Simulation summary

Task: estimate the r2SCAN+rVV10 result for the 6-cation-layer free-standing (001) slab of C2/m θ-Al2O3 (indexed on a 11.8 × 2.9 × 5.6 Å cell, 2×1 cell, with 1 H2O taken up on each face per 34 Å² cell) (remark: this method missed its lab check).
Answer: ΔE_ads per H2O vs. the bare slab (exothermic if negative) -2.872 eV

Task: estimate the r2SCAN on r2SCAN+rVV10 geometries result for a free-standing (011) film of 8 cation layers cut from polar orthorhombic (Pca21) HfO2 (polar axis c, with 1 × (O replaced by 2 Cl) on each face per 37 Å² cell) (remark: not checked against measurements; includes the effect of the field from its faces' net charge; the bare film is only metastable; it may have no barrier to the lower form; only metastable).
Answer: total-energy change per oxygen atom of the bare film replaced by 2 Cl, with uptake of HCl and release of H2O (exothermic if negative) -2.336 eV

Q: What does r2SCAN on r2SCAN+rVV10 geometries give for an isolated slab with 8 metal-atom layers built from bulk ferroelectric Pca21 ZrO2 in the (011) orientation (polar axis c, with 1 × (O added as a peroxide) on each face per 38 Å² cell, faces named by its polarization as cut) (remark: not checked against measurements; the film left that phase as it relaxed, and what it became depends on the search; the bare film is only metastable)?
A: The peroxide formation energy per added O, referenced to the clean slab and O2 (negative = exothermic) is -0.734 eV.

Task: estimate the PBEsol on r2SCAN+rVV10 geometries result for an isolated slab with 6 metal-atom layers built from bulk ferroelectric Pca21 Hf0.5Zr0.5O2 in the (100) orientation (polar axis c, Hf and Zr in alternate planes, with 2 HCl taken up on each face per 26 Å² cell) (remark: not checked against measurements; the bare film is only metastable).
Answer: ΔE_ads per HCl vs. the bare slab (exothermic if negative) -1.291 eV